Calculations on MoCl5 adsorbed on a full inhibitor layer of (3-aminopropyl)triethoxysilane (bound by APTES + H* → SiC7H18NO2* + C2H6O; 1.4 per nm²) on amorphous SiO2 with 4.1 OH per nm² (1.45 nm² cell, gas at 10 Pa) with transition-state theory on rev-vdW-DF2//r2SCAN+rVV10 (remark: not checked against measurements; one patch of a glass that a learned potential made; the slab has a lower form; with estimated vibrations) yield a log₁₀ of the equilibrium fractional surface coverage of the undissociated molecule at 400 °C, reactions excluded of -8.9.